{"compound": "orthorhombic RbNa2H3", "space_group": "Immm, orthorhombic", "system": "(010) surface, 9.5 Å thick film", "method": "r²SCAN", "E_vac − E_CBM [eV]": 0.48}
{"compound": "monoclinic Sn3SiGe2N8", "space_group": "Cm, monoclinic", "method": "PBEsol", "remark": "doubtful: two programs disagree under PBEsol", "ΔEf [eV atom⁻¹]": -0.08}